| compound | symmetry | case | theory | remark | result | experiment |
|---|---|---|---|---|---|---|
| zinc-blende aluminum nitride(110) | - | thickness t = 6.2 Å | revPBE+D3(BJ) | - | calculated bandgap energy 2.59 eV | bulk AlN (zincblende, F-43m): band gap = 5.4 eV (0 K) |
| cubic beryllium telluride(110) | F$\bar{4}$3m, #216 | thickness t = 11.9 Å | DFT-PBEsol | - | surface energy per unit area 0.53 J/m^2 | - |
| Hf3TiO8 | Fmm2 | - | hybrid DFT (HSE06) | - | calculated bandgap energy 5.11 eV | - |
| monoclinic PdPtSe$_{2}$Te$_{2}$ | Pm, #6 | neutral antisite Se on the Pd sublattice (Se$_{Pd}$), 24 atoms per supercell, pure elements as reference | PET-OMat-S (machine-learned potential) | - | ΔE$_{f}$ 1.31 eV | - |
| rhombohedral ordered Cd$_{0.4}$Zn$_{0.6}$S(11$\bar{2}$0) | R3m, #160 | thickness t = 7.9 Å | DFT-PBE | - | VBM depth below vacuum 6.11 eV | - |
| tetragonal ordered Sn$_{0.75}$Ge$_{0.25}$ | P$\bar{4}$m2, #115 | neutral native Sn interstitial (Sn$_{i}$), Ge-rich chemical potentials, 32 atoms per supercell, biaxial ε$_{∥}$ = -1.6% in (001) | PET-MAD-S 1.6 (machine-learned potential) | - | ΔE$_{f}$ 2.11 eV | - |
| monoclinic Cd$_{2}$S$_{2}$SeZn | Cm, #8 | - | PET-MAD-S 1.6 (machine-learned potential) | - | formation energy from the elements -0.85 eV/atom | - |
| rhombohedral ordered Cd$_{0.5}$Zn$_{0.5}$Te | R3m, #160 | Mn on the Zn site (Mn$_{Zn}$), with 25% manganese | WC | - | cell spin magnetic moment 5 Bohr magnetons; maximum local spin moment 4.244 Bohr magnetons | - |
| monoclinic Au$_{3}$CuSn$_{4}$ | C2/m, #12 | - | DFT (LDA) | - | average DOS within approximately ±0.2 eV of the Fermi level 0.327 states/eV per atom | - |
| tetragonal InLiO | P4/mmm, #123 | - | r2SCAN+rVV10 | - | average DOS within approximately ±0.2 eV of the Fermi level 0.117 states/eV per atom | - |
| monoclinic Al$_{4}$GeO$_{8}$(001) | C2/m, #12 | thickness t = 15.2 Å | LAK | - | VBM depth below vacuum 6.90 eV | - |
| cubic ordered AlSb$_{0.75}$As$_{0.25}$ | P$\bar{4}$3m, #215 | - | PET-OMat-S+D3(BJ) (machine-learned potential) | - | compression modulus 58 GPa | - |
| trigonal AlInNSb | P3m1, #156 | neutral antisite In on the Sb sublattice (In$_{Sb}$), 36 atoms per supercell, pure elements as reference | DFT-PBEsol | - | ΔE$_{f}$ 0.58 eV | - |
| monoclinic ordered Ta$_{1.5}$Nb$_{0.5}$O$_{5}$ | Pm, #6 | neutral O vacancy (V$_{O}$) (site 3 of 10), 28 atoms per supercell, pure elements as reference | DFT-PBE | - | ΔE$_{f}$ 5.57 eV | - |
| MnP-type nickel monosilicide(100) | - | thickness t = 7.7 Å | DFT-PBEsol | doubtful | average DOS within approximately ±0.2 eV of the Fermi level 0.575 states/eV per atom | - |
| δ-titanium nitride(001) | - | thickness t = 12.7 Å | DFT-PBE | - | surface energy per unit area 1.19 J/m^2 | - |